| compound | space group | case | theory | result | experiment |
|---|---|---|---|---|---|
| MoTa₂Si₆ | C222, no. 21 | - | DFT (PBE) | average DOS within approximately ±0.2 eV of the Fermi level 0.313 states/eV per atom | - |
| InCd₃ | R3̄m, no. 166 | - | DFT (PBE) | average DOS within approximately ±0.2 eV of the Fermi level 0.369 states/eV per atom; average Fermi velocity 10.04 10⁵ m/s | - |
| ZnGePAs | R3m, no. 160 | - | DFT (PBE) | average DOS within approximately ±0.2 eV of the Fermi level 0.226 states/eV per atom; average Fermi velocity 4.320 10⁵ m/s | - |
| VTiO₄ | Cmmm, no. 65 | - | MS2 | average DOS within approximately ±0.2 eV of the Fermi level 0.516 states/eV per atom; spin polarisation near the Fermi level 100 %; maximum atom-resolved spin moment 1.011 Bohr magnetons | - |
| IrPd₅GeSi₂ | Amm2, no. 38 | (010)-plane biaxial strain: +1.5% | DFT (PBE) | average DOS within approximately ±0.2 eV of the Fermi level 0.379 states/eV per atom; strain energy E_s 1.713 meV atom⁻¹; average of the two in-plane principal stresses (tension taken as positive) 1.474 GPa | - |
| body-centered cubic Ti | - | - | DFT (r2SCAN) | average DOS within approximately ±0.2 eV of the Fermi level 2.224 states/eV per atom; average Fermi velocity 3.014 10⁵ m/s | - |
| TiZrHfN₃ | P3m1, no. 156 | (0001)-plane biaxial strain: +1.5% | DFT (PBEsol) | average DOS within approximately ±0.2 eV of the Fermi level 0.349 states/eV per atom; strain energy E_s 6.827 meV atom⁻¹; average of the two in-plane principal stresses (tension taken as positive) 6.899 GPa | - |
| Mo₂SiN | P4/mmm, no. 123 | - | TPSS | average DOS within approximately ±0.2 eV of the Fermi level 0.933 states/eV per atom; average Fermi velocity 3.332 10⁵ m/s | - |
| Li3Ag3Sn2 | Pmm2 | -3% biaxial strain in the (001) plane | DFT (PBE) | average DOS within approximately ±0.2 eV of the Fermi level 0.288 states/eV per atom; strain energy E_s 9.997 meV atom⁻¹; average of the two in-plane principal stresses (tension taken as positive) -2.911 GPa | - |
| Co₂Nb | Fd3̄m, no. 227 | (111)-plane biaxial strain: -0.5% | DFT (PBEsol) | average DOS within approximately ±0.2 eV of the Fermi level 1.537 states/eV per atom; strain energy E_s 1.064 meV atom⁻¹; average of the two in-plane principal stresses (tension taken as positive) -2.573 GPa | - |
| CoNiSn2 | Pnnm | - | DFT (PBEsol) | average DOS within approximately ±0.2 eV of the Fermi level 0.582 states/eV per atom | - |
| CoMoNb | Ima2, no. 46 | - | DFT (PBEsol) | average DOS within approximately ±0.2 eV of the Fermi level 1.088 states/eV per atom | - |
| Zr₄CN₃ | Pm3̄m, no. 221 | - | DFT (r2SCAN) | average DOS within approximately ±0.2 eV of the Fermi level 0.286 states/eV per atom; isotropic shear modulus μ (Hill approximation) 166.6 GPa; Hill Young's modulus E_H 411.0 GPa; second-order elastic constant C11 536.4 GPa; second-order elastic constant C12 117.0 GPa; second-order elastic constant C44 142.8 GPa | - |
| NiAs-type CrSb | - | at 7.5 GPa | DFT-LDA | average DOS within approximately ±0.2 eV of the Fermi level 0.723 states/eV per atom; spin polarisation near the Fermi level 23.58 %; maximum atom-resolved spin moment 2.101 Bohr magnetons | CrSb (P63/mmc) at ambient pressure: ordered moment 2.7 μB (for Cr, 298 K, neutron diffraction) |
| NbSnTiS₆ | P3m1, no. 156 | +2% strain along the [112̄0] axis, no transverse cell relaxation | PBE+D3(BJ) | average DOS within approximately ±0.2 eV of the Fermi level 0.313 states/eV per atom; strain energy E_s 3.312 meV atom⁻¹; uniaxial normal stress (compression negative) 2.847 GPa | - |
| W3Cr5 | Cmm2 | - | DFT-LDA | average DOS within approximately ±0.2 eV of the Fermi level 0.734 states/eV per atom | - |